Calculated properties

GGA-PBEsol gives a (11$\bar{2}$0)-oriented GaAlAsSb surface (space group R3m) (slab thickness = 8.3 Å) a mean distance to the nearest neighbour of 2.494 Å, a distance between the film's outermost nuclei of 7.187 Å and a shortest distance between two atoms of 2.436 Å. GGA-PBEsol predicts that a (010)-oriented W$_3$Mo surface (space group Immm) (slab thickness = 8.9 Å) has a mean distance to the nearest neighbour of 2.665 Å, a distance between the film's outermost nuclei of 6.549 Å and a shortest distance between two atoms of 2.657 Å. GGA-PBEsol gives a (100)-oriented NiFe surface (space group Pmmn) (slab thickness = 7.5 Å) a mean distance to the nearest neighbour of 2.388 Å, a distance between the film's outermost nuclei of 6.131 Å and a shortest distance between two atoms of 2.356 Å. GGA-PBE predicts that a (11$\bar{2}$0)-oriented Hf$_3$NbC$_4$ surface (space group R$\bar{3}$m) (slab thickness = 6.5 Å) has a mean distance to the nearest neighbour of 2.137 Å, a distance between the film's outermost nuclei of 4.724 Å and a shortest distance between two atoms of 2.063 Å. GGA-PBE predicts that a (110)-oriented FeAl surface (space group Pm$\bar{3}$m) (slab thickness = 8.1 Å) has a mean distance to the nearest neighbour of 2.513 Å, a distance between the film's outermost nuclei of 6.630 Å and a shortest distance between two atoms of 2.505 Å. GGA-PBE predicts that the (100) surface of GaAl2As3 (space group Imm2) (6.1 Å film) has a mean distance to the nearest neighbour of 2.473 Å, a distance between the film's outermost nuclei of 4.553 Å and a shortest distance between two atoms of 2.454 Å. GGA-PBEsol predicts that the (110) surface of MgWO4 (space group I41/amd) (4.8 Å film) has a mean distance to the nearest neighbour of 1.850 Å, a distance between the film's outermost nuclei of 4.340 Å and a shortest distance between two atoms of 1.794 Å. r²SCAN predicts that a (100)-oriented WMoN surface (space group I$\bar{4}$m2) (slab thickness = 4.2 Å) has a mean distance to the nearest neighbour of 2.096 Å, a distance between the film's outermost nuclei of 2.493 Å and a shortest distance between two atoms of 2.042 Å. GGA-PBE predicts that the (111) surface of Ni (space group Fm-3m) (8.1 Å film) has a mean distance to the nearest neighbour of 2.466 Å, a distance between the film's outermost nuclei of 6.031 Å and a shortest distance between two atoms of 2.466 Å. GGA-PBEsol predicts that a (11$\bar{2}$0)-oriented MoP surface (space group P$\bar{6}$m2) (slab thickness = 6.4 Å) has a mean distance to the nearest neighbour of 2.391 Å, a distance between the film's outermost nuclei of 5.059 Å and a shortest distance between two atoms of 2.357 Å. GGA-PBE gives a (010)-oriented TiMo$_4$ surface (space group Fmmm) (slab thickness = 4.5 Å) a mean distance to the nearest neighbour of 2.563 Å, a distance between the film's outermost nuclei of 2.328 Å and a shortest distance between two atoms of 2.489 Å. GGA-PBE predicts that the (110) surface of LuScP2 (space group P4/mmm) (8.2 Å film) has a mean distance to the nearest neighbour of 2.663 Å, a distance between the film's outermost nuclei of 5.625 Å and a shortest distance between two atoms of 2.577 Å.